the reaction ScCp2Cl* + AlCl3* → ScCp2* + AlCl4* on Al/Sc-terminated Al3Sc(111) was studied in rev-vdW-DF2 (remark: this method puts whole depositions too far uphill), where its energy of reaction with all species adsorbed separately equals 0.62 eV. The reaction O-H* + HfCl4 → O-HfCl3* + HCl at a full inhibitor layer of trimethoxy(propyl)silane (bound by Si(nPr)(OMe)3 + H* → SiC5H13O2* + CH4O; 2.8 per nm²), less one molecule per cell, on amorphous SiO2 surface with an OH density of 4.1 nm⁻² (1.45 nm² cell) was studied in rev-vdW-DF2//r²SCAN+rVV10 (remark: not checked against measurements; one patch of a glass that a learned potential made; the slab has a lower form), where its energy change of reaction from isolated reactants to adsorbed products equals -0.97 eV. Within RPBE//rev-vdW-DF2, the reaction HCOOH* + O* → HCOO* + OH* on the Ru(0001) surface (remark: not checked against measurements) is found to have an energy of reaction with all species adsorbed separately of -0.19 eV. The reaction [C2H5S]* + HfCp(NMe2)3 → NMe2* + [C2H5S]Hf(C5H5)(NMe2)2 (HfCp(NMe2)3 = (cyclopentadienyl)tris(dimethylamido)hafnium) at a full inhibitor layer of ethanethiol (bound by EtSH + OH* → C2H5S* + H2O; 3.3 per nm²), less one molecule per cell, on amorphous HfO2 surface with an OH density of 6.7 nm⁻² (1.19 nm² cell) was studied in optB88-vdW//r²SCAN+rVV10 (remark: not checked against measurements; one patch of a glass that a learned potential made), where its energy change of reaction from isolated reactants to adsorbed products equals -1.17 eV.